r²SCAN+rVV10 predicts that Pnma PtSi(101) on P4/mmm MnPt(110) has a work of separation of 3.57 J m-2, a shortest distance across the interface of 2.39 Å and a CPD of 0.54 eV.